{"formula": "amorphous In-Zn-O with In:Zn = 5:1", "case": "O atom (bonded to 3 In; 3.46 Å from the defect) at interstitial H (charge +1; as a hydroxyl; nearest metals In at 2.5 Å, In at 2.6 Å, In at 2.7 Å, In at 2.9 Å and In at 3.0 Å)", "xc": "LAK on r2SCAN geometries", "remark": "such values missed their lab check; a learned potential made the glass", "quadrupole coupling C_Q of ¹⁷O [MHz]": 4.47}
{"formula": "OH-covered amorphous SiO2 (4.1 nm⁻²)", "case": "etch step (*O)2SiF(OH) + HF(g) → (*O)2SiF2 + H2O(g) (HF replacing OH), at a site where one Si atom starts bonded to F at 1.59, O at 1.59, O at 1.61, O at 1.63 Å, 1.45 nm² cell", "xc": "r2SCAN+rVV10", "remark": "not checked against measurements; one patch of a glass that a learned potential made; one site of one small amorphous model; the reference surface relaxed to a lower form; the surface is metastable, as it has a lower form", "adsorption energy before reaction (negative if bound) [eV]": -0.52, "reaction energy (from the separated reactants to the separated products) [eV]": -0.29, "reaction energy (from the separated reactants to the adsorbed products, before desorption) [eV]": -0.63, "desorption energy of the gaseous product [eV]": 0.34}
{"formula": "gaseous Fe(CO)(NO)", "case": "name: carbonyl(nitrosyl)iron", "xc": "CCSD(T)//ωB97X-D3(BJ)", "remark": "not checked against measurements; a ground state's spin is unsure", "adiabatic ionization energy [eV]": 7.20}
{"formula": "fluorinated wurtzite ZnO(10-10), with 11.9 F per nm²", "case": "Mo atom (in ClMoO2; bonded to 2 O and Cl, and to O and F of the surface) of reacted MoO2Cl2 (split into ClMoO2 (on F, O and Zn) and Cl (on Zn)), coverage 0.75 per nm²", "xc": "r2SCAN ΔSCF on r2SCAN+rVV10 geometries", "remark": "not checked against measurements; the surface is metastable, as it has a lower form; other products may be lower; less sure, as electrons probably drifted into a level that the hole pulls down; functionals disagree widely; less sure for a transition metal in a compound", "core-level Mo 3d5/2 binding-energy shift (relative to Mo bonded to 2 O and 2 Cl in gaseous MoO2Cl2) [eV]": -0.36, "final-state (screening) part of the Mo 3d5/2 shift (relative to Mo bonded to 2 O and 2 Cl in gaseous MoO2Cl2) [eV]": -1.63}
{"formula": "reaction MoCp2* → Mo(Cp)* + (Cp)* on Mo(110)", "xc": "optB88-vdW//rev-vdW-DF2", "remark": "the same calculation in rev-vdW-DF2 missed its lab check", "activation barrier from the adsorbed reactant [eV]": 0.29}
{"formula": "clean silicon (001) surface with a 2×1 reconstruction", "case": "reaction SiH4(g) → SiH3* + H* (dissociative adsorption) at the two atoms of one dimer (bare Si and bare Si), 2.36 nm² cell", "xc": "transition-state theory on r2SCAN+rVV10", "remark": "this method missed its lab check on barriers", "log10 of the rate constant of crossing the barrier in s⁻¹ (from the adsorbed state, 800 °C)": 11.0, "log10 of the rate constant of crossing the barrier in s⁻¹ (from the adsorbed state, 1000 °C)": 11.1}
{"formula": "[Ni(NH3)3(H2O)3]²⁺ dissolved in water", "case": "octahedral, triplet", "xc": "B3LYP-D4/C-PCM with no outer waters", "highest harmonic wavenumber [cm-1]": 3830}
{"formula": "PH3 at the clean hexagonal La2O3(0001) surface", "case": "coverage 0.83 per nm², intact", "xc": "r2SCAN+rVV10", "net Bader charge on the adsorbate [e]": 0.01, "vacuum level shift on adsorption [eV]": -0.22}
{"formula": "amorphous Si3N4 surface with 4.3 NH2 nm⁻² and 4.3 NH nm⁻²", "case": "reaction N-H* + SiMe3Cl → N-SiMe3* + HCl (SiMe3Cl = chlorotrimethylsilane), 1.16 nm² cell, gas at 10 Pa", "xc": "transition-state theory on HSE06-D3(BJ)//r2SCAN+rVV10", "remark": "not checked against measurements; its edge-sharing tetrahedra may be unusually reactive; one patch of a glass that a learned potential made; the adsorbed by-product has given its proton to another atom; the slab has a lower form", "Arrhenius activation energy of desorption of the gaseous product (250 °C) [eV]": 0.67, "log10 of the rate constant of desorption of the gaseous product in s⁻¹ (250 °C)": 9.6}
{"formula": "4H-SiC(0001), with one H on each top Si atom", "case": "O atom (in H3O4Ru; bonded to H and Ru, and to Si of the surface; O-Ru 2.25 Å, O-surface Si 1.70 Å) of reacted RuO4 (split into ORu (on C and Si) and 3 × OH (with H from the slab, on Si)), coverage 1.02 per nm²", "xc": "r2SCAN on r2SCAN+rVV10 geometries", "remark": "other products may be lower", "Bader charge of O (ground state) [e]": -1.41, "Bader charge of O (with the core hole, counting its charge) [e]": -1.04, "adsorbate's gain of Bader electrons with the core hole (which overstates the charge transfer)": 0.22}
{"formula": "Hf0.5Zr0.5O2 in the monoclinic P21/c phase with cation-site fractions of 6.25% Al and 3.12% Ce and a compensating O-site vacancy fraction of 1.56%", "case": "stress-free, one quasi-random Zr15Hf14Al2CeO63 cell", "xc": "r2SCAN+rVV10", "mean static permittivity (at fixed strain)": 19.1, "lowest principal static permittivity (at fixed strain)": 16.3, "middle principal static permittivity (at fixed strain)": 20.3, "highest principal static permittivity (at fixed strain)": 20.8}
{"formula": "cubic (B1) Al0.75Sc0.25N with 12.5% Mg on the cation sublattice and 4.17% compensating vacancies on the N sublattice", "case": "stress-free, one quasi-random Al30Sc12Mg6N46 cell", "xc": "r2SCAN+rVV10", "effective coordination number of N": 5.6, "mean bond length of N [Å]": 2.079}
{"formula": "oxygen–nitrogen-vacancy complex in the vicinity of the Si(001)–Si3N4 interface", "case": "0.1 Å into the Si from interface 1", "xc": "r2SCAN meta-GGA", "remark": "one site in one model; not checked against measurements", "binding energy (positive if bound) relative to a free O atom (charge +1 before and after) [eV]": 8.47, "binding energy (positive if bound) relative to a free O atom (charge 0 before and after) [eV]": 8.29, "binding energy (positive if bound) relative to a free O atom (charge -1 before and after) [eV]": 7.91, "binding energy (positive if bound) relative to a free O atom (Fermi level at the VBM of Si) [eV]": 8.47, "binding energy (positive if bound) relative to a free O atom (Fermi level at mid-gap of Si) [eV]": 8.29, "binding energy (positive if bound) relative to a free O atom (Fermi level at the CBM of Si) [eV]": 8.09}
{"formula": "low-density amorphous InGaZnO4 (4.75 g/cm³)", "case": "Ga atom (bonded to 4 O; 3.04 Å from the defect) at interstitial H (charge -1; as H on metal; nearest metals Ga at 1.6 Å, In at 2.3 Å, Zn at 2.7 Å, Ga at 3.0 Å and Ga at 3.0 Å)", "xc": "r2SCAN meta-GGA", "remark": "not checked against measurements; a learned potential made the glass; usually not the lowest form at this charge; includes a lasting rearrangement of the glass; without the cell's charged background, about 0.2 eV higher per unit of positive charge; with the core hole its sign may differ", "initial-state Ga 1s binding-energy shift (relative to its element's mean in the defect-free film) [eV]": -0.39, "initial-state Ga 1s binding-energy shift (relative to the same atom without the defect) [eV]": 0.07}
{"formula": "m-HfO2", "case": "C–vacancy defect pair (C_O–V_O), in its lowest form at each charge", "xc": "r2SCAN meta-GGA", "remark": "not checked against measurements", "relaxation volume (charge 0) [Å³]": 5.4, "slope of the formation energy with tensile biaxial strain in the (001) plane (charge 0) [meV/%]": -42, "slope of the formation energy with tensile strain under uniaxial stress along [100] (charge 0) [meV/%]": -40}
{"formula": "diamond (C)", "case": "Ti interstitial defect, neutral, 1e20 defects/cm³", "xc": "r2SCAN + T-matrix and Boltzmann transport", "remark": "this method missed its lab check", "reduction of the lattice thermal conductivity at 300 K [%]": 79, "added thermal resistivity at 300 K [m K/kW]": 1.6}
{"formula": "hexagonal Y2RhSi3", "sg": "No. 194", "case": "r2SCAN structure", "xc": "r2SCAN with spin–orbit coupling + Boltzmann transport with a constant mean free path", "remark": "not checked against measurements", "transverse orbital magnetoresistance Δρ/ρ (averaged over three axes, with field times mean free path at 100 T nm) [%]": 4.8, "transverse orbital magnetoresistance Δρ/ρ (averaged over three axes, with field times mean free path at 1000 T nm) [%]": 110, "longitudinal orbital magnetoresistance Δρ/ρ (averaged over three axes, with field times mean free path at 100 T nm) [%]": 2.0, "longitudinal orbital magnetoresistance Δρ/ρ (averaged over three axes, with field times mean free path at 1000 T nm) [%]": 23}
{"formula": "gas-phase reaction SeMe(NMe2) → SeMe + NMe2", "xc": "a collision-limit estimate on PBE0-D3(BJ)", "remark": "not checked against measurements", "log10 of an upper bound on the high-pressure rate constant in s⁻¹ (200 °C)": -2.2, "log10 of an upper bound on the high-pressure rate constant in s⁻¹ (300 °C)": 1.4, "log10 of an upper bound on the high-pressure rate constant in s⁻¹ (400 °C)": 4.0}
{"formula": "C2H2 on Ru(10-11)", "xc": "detailed balance with unit sticking on RPBE//rev-vdW-DF2", "remark": "the same calculation in rev-vdW-DF2 missed its lab check on binding energies", "log10 of the desorption rate constant in s⁻¹ (200 °C)": -10.7, "log10 of the desorption rate constant in s⁻¹ (300 °C)": -5.9, "log10 of the desorption rate constant in s⁻¹ (400 °C)": -2.6}
{"formula": "initially bare Al(100), after adsorbing 25.1 O per nm²", "case": "1.27 nm² cell", "xc": "r2SCAN+rVV10", "remark": "a rebuilt layer, which a real surface needn't reach; from a provisional projection", "mean ICOHP of the intact back bonds to Al before the modification (surface Al bonded to 1 O of the added atoms) [eV]": -1.68, "mean ICOHP of the intact back bonds to Al after the modification (surface Al bonded to 1 O of the added atoms) [eV]": -1.48}
{"formula": "gas-phase reaction CuCl(CO) → CuCl + CO", "xc": "ωB97M-V//PBE0-D3(BJ)", "remark": "this method missed its lab check; unsure, as CCSD(T) disagrees", "bond dissociation enthalpy at 298 K [kJ/mol]": 153.2, "Gibbs energy of reaction at 298 K and 1 bar [kJ/mol]": 110, "Gibbs energy of reaction at 500 K and 1 bar [kJ/mol]": 80, "Gibbs energy of reaction at 700 K and 1 bar [kJ/mol]": 50}
{"formula": "hexagonal TaN", "sg": "No. 187", "case": "Co diffusion via vacancies, on Ta's site, paired with a vacancy of Ta", "xc": "r2SCAN meta-GGA", "remark": "not checked against measurements; activation energies built on it missed their lab check", "migration barrier (within the (001) plane) [eV]": 3.00, "upper bound on the migration barrier (in all three dimensions) [eV]": 4.39, "top of the highest hop in which the guest moves (above the lowest guest-vacancy pair) [eV]": 1.50}
{"formula": "amorphous Ga-Zn oxide (Ga:Zn = 1:1)", "case": "O atom (bonded to 1 Ga and 2 Zn; 3.77 Å from the defect) at an O vacancy (charge 0; the missing O was bonded to 1 Ga and 3 Zn; nearest metals Ga at 1.6 Å, Zn at 1.8 Å, Zn at 2.5 Å, Zn at 2.7 Å and Ga at 3.6 Å)", "xc": "r2SCAN meta-GGA", "remark": "not checked against measurements; a learned potential made the glass; with the core hole its sign may differ", "initial-state O 1s binding-energy shift (relative to its element's mean in the defect-free film) [eV]": -0.33, "initial-state O 1s binding-energy shift (relative to the same atom without the defect) [eV]": 0.19}
{"formula": "one extra In atom in carbon-doped silicon oxide (SiCOH) with a 1:3 methyl-to-Si ratio", "case": "mean over cells' lowest sites", "xc": "r2SCAN+rVV10 on r2SCAN geometries", "remark": "not checked against measurements; the glass is a bond-switching model", "transition level above valence band (+1/0) [eV]": 4.46}